We ran HSE on Ti3NiPd2Ge3 (space group Amm2) and found that its volume is 14.8 Å3/atom.

We ran r²SCAN on Au₄Nb (space group C2/m) and found that its volume is 17.4 Å3/atom.

When Cd₅SSeTe₃ (space group Cm) is calculated with Stillinger-Weber (force field), the volume is 30.7 Å3/atom.

When RuNiRh (space group I4mm) is calculated with SevenNet-0 (machine-learned potential), the volume is 12.9 Å3/atom.